First-principles data

compound; space group; theory; remark; result
Zr2ZnC; P63/mmc; the RPA on formation and cohesion (on r2SCAN's orbitals); from hcp Zr; formation energy by the RPA -0.58 eV per atom
Ba1 O3 Te1; P21/m, no. 11; r2SCAN+rVV10; -; "shear modulus 26 GPa; Young's modulus 67 GPa"